First-principles data

At the DFT (r2SCAN) level, the P-O pair (P_Si–O_i) in low quartz (silica) (net charge -1 e) shows a Bader charge of one O atom 3.6 Å from the defect center of -1.61 e, a Bader charge of one O atom 3.7 Å from the defect center of -1.60 e and a Bader charge of one Si atom 4.6 Å from the defect center of 3.22 e.

According to DFT (r2SCAN), the W-O pair (W_Hf–O_i) in m-hafnium oxide (net charge 0 e) has a Bader charge of one O atom 1.0 Å from the defect center of -1.16 e, a Bader charge of one O atom 1.8 Å from the defect center of -1.13 e, a Bader charge of one O atom 1.9 Å from the defect center of -1.19 e, a Bader charge of one O atom 2.1 Å from the defect center of -1.29 e, a Bader charge of one O atom 2.4 Å from the defect center of -1.30 e and a Bader charge of one O atom 2.5 Å from the defect center of -1.18 e.

At the r²SCAN on r²SCAN+rVV10 geometries level, a surface O atom (bonded to H and 3 Al; donating an H bond to O; 1.3 Å below the surface's top heavy atom; one of 5 alike) of hydroxylated α-Al2O3(1-102), with 4.1 terminal OH and 4.1 bridging OH per nm² shows a Bader atomic charge q(O) in the electronic ground state of -1.54 e and a final-state partial charge on O from Bader analysis, including the charge of the core hole of -0.95 e.

At the r²SCAN on r²SCAN+rVV10 geometries level, an O atom (in AlClHO; bonded to H and Al, and to Zn of the surface) of the adsorbed product of the step O-AlCl2* + H2O → O-AlCl(OH)* + HCl (earlier: AlCl3 monomer binds at O-H and loses Cl as HCl) on amorphous InGaZnO4 with 6.9 OH per nm² (coverage 0.86 per nm²) (remark: one small patch, and a learned potential made the glass; the surface is metastable, as it has a lower form; the product may have lower forms) shows a Bader atomic charge q(O) in the electronic ground state of -1.44 e, a final-state partial charge on O from Bader analysis, including the charge of the core hole of -1.04 e and a Bader electrons gained by the adsorbate upon core-hole creation (overestimates the charge transfer) of 0.19.